First-principles data

C2Mo3N2Nb (P3m1), +3.6% (0001) biaxial strain, out-of-plane dimension fixed
functional: GGA-PBE
D(E) averaged from about 0.2 eV below to about 0.2 eV above EF: 0.320 states/eV per atom
elastic strain energy: 58.73 meV atom⁻¹
avg. in-plane stress (+ = tension): 22.81 GPa